## Pb2SnTiO6 (P4mm)
MACE-MPA-0 (machine-learned potential) results
C44: 17.84 GPa
Hill-averaged Poisson ratio: 0.318
v_L (polycrystal): 3.936 km s⁻¹
speed of sound (shear waves, polycrystal): 2.033 km s⁻¹
Debye temperature from elastic wave velocities: 276.0 K

## rhombohedral LuNiFeO4 (No. 160)
PET-OMat-S (machine-learned potential) results
C44: 67.21 GPa

## fcc titanium
LDA results
C44: 57.93 GPa

## tetragonal ordered SnSe0.25Te0.75 (No. 123)
PBE results
C44: 16.94 GPa
Hill-averaged Poisson ratio: 0.230
v_L (polycrystal): 3.631 km s⁻¹
speed of sound (shear waves, polycrystal): 2.151 km s⁻¹
Debye temperature from elastic wave velocities: 223.4 K